DFT results

Compound  Method  Result
elementary step Mo(NH<sub>2</sub>)(CO)* → Mo(CO)* + NH<sub>2</sub>* on the Mo/N termination of β-Mo<sub>2</sub>N(001)  rev-vdW-DF2  d<sub>TS</sub>(Mo-N), breaking bond 2.81 Å; ν‡ (magnitude of the imaginary frequency, fixed slab) 195 cm-1; net charge on the adsorbate at the saddle point (Bader partitioning) -0.75 e; change in forward activation energy on including zero-point energy -0.04 eV
reaction Mo(N(CH3)2)2* + H* → Mo(N(CH3)2)* + HN(CH3)2* on Mo(111)  rev-vdW-DF2  d<sub>TS</sub>(Mo-N), breaking bond 3.58 Å; nitrogen-hydrogen distance in the activated complex (bond being formed) 1.44 Å; ν‡ (magnitude of the imaginary frequency, fixed slab) 1147 cm-1; net charge on the adsorbate at the saddle point (Bader partitioning) -0.68 e; change in forward activation energy on including zero-point energy -0.07 eV